Simulation summary

## rhombohedral Ti₂Al₂Hf₂C₅ in R-3m, B_C center (5-fold site), 1 in 15
DFT-LDA results
DOS near EF (about ±0.4 eV): 0.197 states/eV per atom

## monoclinic ordered Ba₀.₅Sr₀.₅RuTeO₆ in C2
DFT-LDA results
maximum local spin moment: 1.399 Bohr magnetons

## TaWAu, (100) film, about 8 Å thick, with Cu for the outermost Au
HSE06 hybrid DFT results
theoretical band gap: 0.00 eV

## triclinic Ca₃RhZn₃ in P-1, Sr_Ca center (8-fold site), 1 in 12
HSE06 hybrid DFT results
DOS near EF (about ±0.4 eV): 0.495 states/eV per atom

## monoclinic CaYO₂Cl in C2/m
DFT-LDA results
conduction-band effective mass: 0.43 m0

## FePd3Cu in Cmcm
PET-OMat-S (machine-learned potential) results
remark: without LO-TO splitting
maximum zone-center phonon frequency (no LO-TO splitting): 229 cm⁻¹

## thorium monoantimonide (ThSb), (110)-oriented slab, about 11 Å thick, with Gd for the outermost Th
HISS results
electron work function: 3.95 eV

## Hf₄Se, (100)-oriented slab, about 8 Å thick, with Zr for the outermost Hf
HSE12s results
theoretical band gap: 0.00 eV

## monoclinic Y₃Rh₈Ga in Cm, V_Rh[0] center (site 1 of 4), 36-atom cell
DFT (PBEsol) results
average nearest-neighbor outward relaxation at the defect site: -0.034 angstrom
maximum host-atom displacement: 0.213 angstrom

## hexagonal Nb₂CoNi₃ in P6₃/mmc, (10-10) surface plane, 4.1 Å film
SevenNet-l3i5 (machine-learned potential) results
surface energy σ: 1.76 J/m2

## La2Au6Al in P-3m1
DFT (PBEsol) results
formation energy from the elements: -0.67 eV/atom

## tetragonal AgAlSiTe₄ in I-4, Al_Si[0] center, 35-atom cell, from the pure elements
WC results
remark: doubtful: it includes the strain energy of another functional's geometry
E_f: -0.43 eV

## monoclinic CoZnO₂ in Pc, Co_Zn[0] center, 32-atom cell
HSE06 hybrid DFT results
DOS near EF (about ±0.4 eV): 0.000 states/eV per atom
total magnetization of the cell: 3 Bohr magnetons
maximum local spin moment: 2.449 Bohr magnetons

## SnGe5 in P3m1, Bi substituting for Sn (site 1 of 2), 1 in 8
r2SCAN meta-GGA results
cell length a: 4.127 angstrom
lattice parameter c: 20.41 angstrom
⟨d⟩ from the doped site to its 4 NNs: 2.723 angstrom
relative change in volume per atom: 0.960 %

## rhombohedral Ga₄Al₂N₅P in R3, P_Al[0] center (site 2 of 2), 24-atom cell
GW (G0W0 from r2SCAN) results
theoretical largest gap near EF: 1.421 eV
theoretical ε(lowest unoccupied) − ε(highest occupied): 1.421 eV

## In5P2As3 in I-4m2
PET-OMat-S+D3(BJ) (machine-learned potential) results
V/N: 27.3 Å³/atom

## Y3Co2Zn in P4/mmm
mBEEF results
DOS near EF (about ±0.2 eV): 0.605 states/eV per atom
spin polarization around the Fermi energy: 6.22 %
maximum local spin moment: 1.361 Bohr magnetons

## cubic monocalcium silicate perovskite, Gd_Ca center, 1 in 8
DFT (PBEsol) results
energy of substitution: 1.48 eV

## AgZn₂GaS₄, (100)-oriented slab, about 11 Å thick ({110} on the underlying tetragonal axes), with Se for the outermost S
r2SCAN meta-GGA results
theoretical smallest direct gap: 1.695 eV

## Mg2Hg3Zn2Te7 in Cm, Sb substituting for Te (site 5 of 7), 14.3% Sb
DFT (PBEsol) results
theoretical ε(lowest unoccupied) − ε(highest occupied): 0.000 eV

## tetragonal dichromium boride, Cu_Cr center, 1 in 16
v2-sregTM results
DOS near EF (about ±0.4 eV): 0.763 states/eV per atom

## trigonal Ti₆Sn₂O in P-3m1, (0001) surface plane, 9.4 Å film
r2SCAN meta-GGA results
average nearest-neighbour interatomic distance: 2.268 angstrom
separation of the film's two opposite outermost atomic planes: 7.709 angstrom
separation of the closest pair of atoms: 2.075 angstrom

## orthorhombic Rb₂LiAs in Cmcm, (010) surface plane, 20.5 Å film
r2SCAN meta-GGA results
ionisation energy: 2.57 eV

## tetragonal RhPdAs in P4/nmm, (100) surface plane, 9.6 Å film
r2SCAN meta-GGA results
DOS near EF (about ±0.2 eV): 0.474 states/eV per atom

## cubic Cu₃Sn in Pm-3m, (111) surface plane, 8.8 Å film
rMS-RPBEl results
theoretical band gap: 0.00 eV
measured: bulk Cu3Sn (phase not stated): band gap = 0 eV (a metal, no gap)

## monoclinic CsZnI₃ in C2/m, (001) surface plane, 12.3 Å film
PET-OMAD-S (machine-learned potential) results
surface energy σ: 0.03 J/m2

## rhombohedral Ti₂Co₃Ni in R-3m, Sc_Ti center, 1 in 8
DFT (PBEsol) results
spin polarization around the Fermi energy: -15.89 %
total magnetization of the cell: 5.787 Bohr magnetons
maximum local spin moment: 0.584 Bohr magnetons

## tetragonal Ag₂In in I4₁/amd
vdW-DF2 results
DOS near EF (about ±0.4 eV): 0.310 states/eV per atom

## tetragonal VIrRh₂ in P4/mmm, Cᵢ[0] center, 32-atom cell, from the pure elements
optB86b-vdW results
remark: doubtful: it includes the strain energy of another functional's geometry
E_f: 1.24 eV

## Nb2Co in I4/mcm, (101) surface, 9.6 Å film
MS-B86bl results
DOS near EF (about ±0.2 eV): 1.103 states/eV per atom

## Ti2Te in I4/mmm, (100) surface, 8.7 Å film
r2SCAN+SOC results
electron work function: 3.61 eV

## YNbSi in P4/nmm, Ta substituting for Nb, 1 in 8
r2SCAN+SOC results
DOS near EF (about ±0.4 eV): 0.749 states/eV per atom